formula  space group  system  functional  result
Zr2TaWC4  P2/m  neutral C vacancy (next to 1 Ta, 2 W and 3 Zr), 32-atom simulation cell, with respect to the elemental phases  DFT-PBEsol  formation energy 0.2 eV
NbVO5  P4/nmm  neutral V interstitial, 28-atom cell  AK13  net magnetic moment of the simulation cell (spin only) 5 μB; largest atomic spin magnetic moment 2.225 μB
Ti3TaSn2  P-3m1  (10-10) surface, 8.1 Å film  DFT-r2SCAN  surface energy σ 1.8 J/m2
TiNb3Co7Cu  R3m  Li-on-Cu substitution, site fraction 1/4  DFT-r2SCAN  D(E) averaged from about 0.4 eV below to about 0.4 eV above EF 1.288 states/eV per atom